Computed values

amorphous InGaZnO4 of low density (4.75 g/cm³), In atom (with a share of the trapped electrons; neighbours O at 2.15, 2.17, 2.19 and 2.58 Å; nearest metal Ga at 2.65 Å; 1.97 Å from the defect) at an O vacancy holding one H (charge -1; as H on metal; the missing O was bonded to 2 In and 1 Ga; nearest metals Ga at 1.9 Å, In at 2.0 Å, In at 2.2 Å, Zn at 3.3 Å and Zn at 3.4 Å) by HSE06 on r²SCAN geometries (remark: such values missed their lab check, which had only other elements; a learned potential made the glass; the structure isn't a minimum in HSE06; metals trap two of the electrons, and in HSE06 such forms are almost never as stable as charge +1; the sign means little, as η is near 1) → ¹¹⁵In NQCC (C_Q) -259 MHz, asymmetry parameter of the nuclear quadrupole interaction 0.93